Calculated properties

## shorted capacitor of wurtzite Al0.67Sc0.33N (0001) on Mo(110) and under Ru(0001), 8 cation planes thick, ordered alloy with zigzag chains of the rarer cation, bcc Mo and hcp Ru strained to fit the film, abrupt single-domain model
PBEsol with a finer k-mesh on r2SCAN+rVV10 geometries results
remark: not checked against measurements; an energy is sensitive to the k-mesh
energy difference between polarization states (up minus down): -0.54 J/m2

## a shorted capacitor of tetragonal (P4mm) PbTiO3 (001) between Ru-ended RuAl(001) electrodes, 16 cation planes thick, ending in TiO2 below and PbO above, CsCl-type RuAl strained to fit the film, abrupt single-domain model
RPBE on r2SCAN+rVV10 geometries results
remark: not checked against measurements; the electrode is strained by up to 8.0%; an energy is sensitive to spin
energy difference between polarization states (up minus down): -0.59 J/m2

## Pt(111)/Pca2_1-Hf<sub>0.5</sub>Zr<sub>0.5</sub>O<sub>2</sub>(111)/Pt(111) junction in short circuit, 6 cation planes thick, ordered alloy, fcc Pt strained to fit the film, abrupt single-domain model, polarization counted from cubic fluorite, with Nb in place of all the outermost cations and 1/2 O added for each outermost cation at its top interface
LDA on r2SCAN+rVV10 geometries results
remark: not checked against measurements; an electrode reconstructed
energy difference between polarization states (up minus down): -0.07 J/m2

## shorted metal-ferroelectric-metal structure of Pca2_1 ZrO<sub>2</sub>(111) with Ru(0001) as top and bottom electrodes, 6 cation planes thick, hcp Ru strained to fit the film, abrupt single-domain model, polarization counted from cubic fluorite, with 1/2 O removed for each outermost cation at its top interface
PBEsol with a finer k-mesh on r2SCAN+rVV10 geometries results
remark: not checked against measurements
energy difference between polarization states (up minus down): -0.11 J/m2

## shorted metal-ferroelectric-metal structure of Pca2_1 HfO<sub>2</sub>(001) with Mo(110) as top and bottom electrodes, 8 cation planes thick, bcc Mo strained to fit the film, abrupt single-domain model, polarization counted from cubic fluorite, with 1/2 H added for each outermost cation at its top interface
PBEsol with a finer k-mesh on r2SCAN+rVV10 geometries results
remark: not checked against measurements
energy difference between polarization states (up minus down): -0.17 J/m2